When the monoclinic Sr3Ge2N2(0 0 1) surface (space group No. 11) (terminated by Sr (out of SrGe) over N, Ge (out of SrGe) and Sr) is calculated with r2SCAN, the electron work function is 2.52 eV.

When the (100) surface of Ti4TaC5 (space group I4/m) (ending in TiC over TiC and TaC) is calculated with r2SCAN, the electron work function is 3.97 eV.

We ran r2SCAN on the rhombohedral Zr5CN4(0001) surface (space group No. 166) (terminated by Zr over C) and found that its electron work function is 4.43 eV.

We ran r2SCAN on the tetragonal Ba2AgAu3Zn4(0 0 1) surface (space group No. 115) (terminated by half a plane of Ba over Zn) and found that its electron work function is 2.03 eV.

We ran r2SCAN on the monoclinic Ca2Pd2Ga(0 0 1) surface (space group No. 15) (terminated by Ca over 2 Pd) and found that its electron work function is 2.59 eV.

When the hexagonal UCo4B(10-10) surface (space group No. 191) (terminated by U2Co2 over CoB) is calculated with r2SCAN, the electron work function is 3.60 eV.

We ran r2SCAN+rVV10 on the tetragonal SrZnBi2(0 0 1) surface (space group No. 139) (terminated by half a plane of Sr over Bi) and found that its electron work function is 2.85 eV.

When the cubic Pt7Cu(1 1 1) surface (space group No. 225) (terminated by Pt3Cu over 4 Pt) is calculated with r2SCAN, the electron work function is 5.56 eV.